compound; space group; system; theory; remark; result
ordered YTa0.5Nb0.5O4; C2, #5; neutral vacancy on the Y sublattice (site 1 of 2), periodic cell with 24 atoms; HSE03; -; "calculated widest gap near the Fermi level 2.431 eV; calculated gap between filled and empty levels 0.000 eV; net spin moment of the cell 3 μB; largest spin moment on one atom 0.615 μB"
GeSi6; Cm; neutral Si vacancy (site 1 of 12), 42-atom cell; GGA-PBEsol; doubtful: it relaxed to a cell whose proportions differ from the given one's by over 8%; "net spin moment of the cell 0.010 μB; largest spin moment on one atom 0.000 μB"